DFT results

- solid Al(C3H9As)Cl3 (C3H9As has SMILES C[As](C)C), molecular solid, P21/m, 2 f.u. per primitive cell, assumed isostructural with the gallium analogue: rev-vdW-DF2 mean Al-Cl bond length 2.146 Å, mean Al-As bond length 2.499 Å, shortest intermolecular Cl-H contact 2.72 Å, shortest intermolecular Cl-C contact 3.64 Å, shortest intermolecular As-Cl contact 3.94 Å, shortest intermolecular Cl-Al contact 4.08 Å